DFT results

With r2SCAN meta-GGA, we obtain for Ta substituting for Ti in TiPt2Cu (I4/mmm) (12.5% Ta) a lattice parameter a of 3.924 Å, a c of 7.451 Å, an avg. dopant–NN distance (12 neighbors) of 2.737 Å and a volume change per atom of 0.524 %. Calculations on Ru substituting for Si in Ti5Si3 (P63/mcm) (1 in 12) with DFT (PBEsol) yield an average DOS within approximately ±0.4 eV of the Fermi level of 0.797 states/eV per atom.